Computed values

[r2SCAN] MgCu3O4 in Pm-3m: ΔEf = -1.24 eV per atom
[r2SCAN] Co3PtCu8Al2 in Pm (remark: doubtful: it includes the strain energy of another functional's geometry): ΔEf = -0.03 eV per atom
[MACE-MPA-0 (machine-learned potential)] Al4ZrSiO10 in Amm2: ΔEf = -3.10 eV per atom
[BLYP+D3] BaSeAsPO₈ in Cm, #8: ΔEf = -1.64 eV per atom
[r2SCAN] Sn₂HfSc₃C₂ in P3m1, #156: ΔEf = -0.86 eV per atom
[BEEF-vdW] CdCu₂SiS₂Se₂ in Fmm2, #42 (remark: doubtful: it includes the strain energy of another functional's geometry): ΔEf = -0.45 eV per atom
[r2SCAN] HfZnO₃ in R3c, #161: ΔEf = -2.96 eV per atom
[OFR2] Sn₂Ni in Pnma, #62 (remark: doubtful: it includes the strain energy of another functional's geometry): ΔEf = -0.11 eV per atom
[rMS-RPBEl] Sr₆Te₂SeI₆ in C2/m, #12 (remark: doubtful: it includes the strain energy of another functional's geometry): ΔEf = -1.80 eV per atom
[PET-OMat-S (machine-learned potential)] Ag₄CuNi₆Ir in Imm2, #44: ΔEf = 0.24 eV per atom
[SevenNet-l3i5+D3(BJ) (machine-learned potential)] ordered Cd₀.₈₇₅Hg₀.₁₂₅O in Cmmm, #65: ΔEf = -0.98 eV per atom
[PBEsol] TiZrGe in P-62m, #189: ΔEf = -0.58 eV per atom
[HSE06] Co₄Ir₄Nb₃Ti in Imm2, #44 (remark: doubtful: it includes the strain energy of another functional's geometry): ΔEf = -0.33 eV per atom
[HSE06] TiIr3 in P63/mmc (remark: doubtful: it includes the strain energy of another functional's geometry): ΔEf = -0.80 eV per atom
[PBEsol] NiTa₃Zr₃Ge₂ in P-62m, #189: ΔEf = -0.36 eV per atom
[PBEsol] Zn₂AlIr₆Nb₃Ca₃ in F222, #22: ΔEf = -0.43 eV per atom